Within EV93, tin selenide in P21/m is found to have an electron effective mass of 0.20 electron masses.